DFT results

* HfVP [P-62m]: PBEsol formation energy -1.07 eV/atom
* Mn7Pd [Im-3m]: HSE06 formation energy 0.03 eV/atom
* Sc2SiO5 (scandium oxyorthosilicate) [I41/amd, #141]: mBEEF formation energy -3.56 eV/atom
* Y2Co3RuP4 [C222, #21]: r²SCAN formation energy -1.04 eV/atom
* CuAu [P6/mmm, #191]: SOGGA formation energy 0.16 eV/atom [experiment: CuAu (phase not stated): formation enthalpy -4.46 kcal/mol (298.15 K)]
* ordered GaAs0.75Sb0.25 [P3m1, #156]: PBEsol formation energy -0.23 eV/atom
* MgNbVO2F8 [Cm, #8]: HSE06+D3(BJ) formation energy -3.04 eV/atom
* MnPt (platinum manganese) [Pmma, #51]: r²SCAN+rVV10 formation energy -0.66 eV/atom
* ScIrGa2 [Cmcm]: r²SCAN+D3(BJ)-ATM formation energy -0.81 eV/atom
* ScIn2AlO6 [C2/m, #12]: PBEsol formation energy -2.39 eV/atom
* perovskite-type LaRh3B: HSE06 formation energy -0.89 eV/atom
* LaSb2B2N [I4/mmm, #139]: r²SCAN formation energy -0.13 eV/atom
* La2Ir [Pnnm, #58]: rev-vdW-DF2 (remark: doubtful: it includes the strain energy of another functional's geometry) formation energy -0.57 eV/atom
* Ti4C2SSe [P-6m2, #187]: r²SCAN formation energy -1.36 eV/atom
* Ca2C3 [Pnnm, #58]: PBEsol+D3(BJ) (remark: doubtful: it includes the strain energy of another functional's geometry) formation energy -0.11 eV/atom
* Ga2B2AsBi3 [C2, #5]: AM05 (remark: doubtful: it includes the strain energy of another functional's geometry) formation energy 0.37 eV/atom